Simulation summary

| compound | symmetry | case | method | remark | result |
|---|---|---|---|---|---|
| AlF* on Al/Ni-terminated NiAl(110) | - | - | detailed balance with unit sticking on r2SCAN+rVV10//rev-vdW-DF2 | the same calculation in rev-vdW-DF2 missed its lab check on binding energies | log10 of the desorption rate constant in s⁻¹ (200 °C) -12.5; log10 of the desorption rate constant in s⁻¹ (300 °C) -7.6; log10 of the desorption rate constant in s⁻¹ (400 °C) -4.2 |
| glassy InGaZnO₄ | - | O atom (of those within 4 Å) whose 1s level changes most at interstitial H (charge -1) | LAK ΔSCF on r2SCAN geometries | not checked against measurements; a learned potential made the glass; some sites aren't minima in HSE06; some sites include a lasting rearrangement of the glass; most sites probably have a lower form | scatter (1σ) of the core-level O 1s binding-energy shift (over 63 sites) 0.46 eV |
| TaN | P6̄m2 | molybdenum at an interstitial site | DFT (r2SCAN) | - | Bader charge of Mo 0.45 e; magnetic moment of Mo 0.0 μB; relaxation volume 29.0 Å³; shortest Mo-N distance 2.00 Å; shortest Mo-Ta distance 2.23 Å |
| amorphous In-Ga-Zn oxide (In:Ga:Zn = 2:3:1) | - | In atom (neighbours O at 2.17, 2.18, 2.19, 2.21 and 2.36 Å; H at 1.98 Å; nearest metal In at 2.98 Å; 1.98 Å from the defect) at an O vacancy holding one H (charge 0; as H on metal; the missing O was bonded to 1 In and 2 Ga; nearest metals Ga at 1.8 Å, Ga at 1.9 Å, In at 2.2 Å, Ga at 3.5 Å and Ga at 3.8 Å) | HSE06 on r2SCAN geometries | not checked against measurements; a learned potential made the glass; this method's Ga and In couplings were 30 to 70% too small in two measured radicals; the isotropic part lacks core polarization; this form is never the stable one in HSE06 | isotropic ¹¹⁵In hyperfine coupling 208 MHz; principal ¹¹⁵In hyperfine value (smallest in size) 198 MHz; principal ¹¹⁵In hyperfine value (middle in size) 198 MHz; principal ¹¹⁵In hyperfine value (largest in size) 229 MHz |
| amorphous HfO2 between TiN(001) electrodes | - | added Al atom (bonded to 1 O at 1.86 Å and 4 N at 1.99 to 2.15 Å; 0.3 Å outside the electrode's outer plane) at Al on Ti's site (0.3 Å outside the electrode's outer plane) in a stack | LAK ΔSCF on r2SCAN geometries | atoms' shifts narrowly missed their lab check; one small model of the interface; the stack has a lower, rebuilt form; the oxide's binding energies are probably too high | core-level Al 2p binding energy (from the Fermi level, calibrated to one measured line) 74.93 eV |
| the reaction Ni(PF3)* → Ni* + PF3* on Ni-terminated δ-Ni2Si(100) (axes b < a < c) | - | - | harmonic transition-state theory on optB88-vdW//rev-vdW-DF2 | the same calculation in rev-vdW-DF2 missed its lab check on barriers | log10 of the forward rate constant in s⁻¹ (200 °C) 5.0; log10 of the forward rate constant in s⁻¹ (300 °C) 6.3; log10 of the forward rate constant in s⁻¹ (400 °C) 7.3; log10 of the backward rate constant in s⁻¹ (300 °C, per site at unit coverages) 6.3 |
| N on O's site in amorphous In-Ga-Zn oxide (In:Ga:Zn = 1:1:2) | - | at an O site originally bonded to Ga at 1.84 Å, Ga at 1.88 Å, Zn at 1.97 Å | DD-PBE0 | a learned potential made the glass; not checked against measurements, and a related check on crystals missed; a single hole may be bound too weakly; one site in one model; includes a lasting rearrangement of the glass | effective correlation energy U -0.14 eV |
| decomposition of surface-bound CH₂C to surface-bound CHC and hydrogen adatom on Ru(101̄5) | - | - | harmonic transition-state theory on r2SCAN+rVV10//rev-vdW-DF2 | the same calculation in rev-vdW-DF2 missed its lab check on barriers | log10 of the forward rate constant in s⁻¹ (200 °C) 11.0; log10 of the forward rate constant in s⁻¹ (300 °C) 11.4; log10 of the forward rate constant in s⁻¹ (400 °C) 11.6; log10 of the backward rate constant in s⁻¹ (300 °C, per site at unit coverages) 5.5 |
| parallel bilayer of PtSe2 on GaSe midway between AbbA BcA and AbbA CaB stacking | - | stacking sequence read from the bottom up, capital letters denote anions, lattice-matched by strain | HSE06-D3(BJ) on r2SCAN+rVV10 geometries | not checked against measurements | electrostatic potential step (vacuum above minus below) -111.2 mV |
| CHF₃ adsorbate on the clean (0001) surface of titanium | - | 0.84 intact molecules per nm² | r2SCAN+rVV10 | the slab's magnetism is unchecked; the slab's magnetism is probably much exaggerated | work function change on adsorption -0.09 eV; magnitude of the adsorbate's Hirshfeld spin moment 0.15 μB |
| GaSb | F4̄3m | Tl_Ga at the (111) CTB, rotational twin, charge state 0 | HSE06 on r2SCAN geometries | not checked against measurements | segregation energy (on the site nearest the fault plane, negative if bound) -0.024 eV |
| AlMe2Cl adsorbed on 4H-SiC(000-1), with one H on each top C atom | - | 1.02 intact molecules per nm² | r2SCAN+rVV10 | - | shortest nonbonded distance from adsorbate Al to surface H 2.85 Å |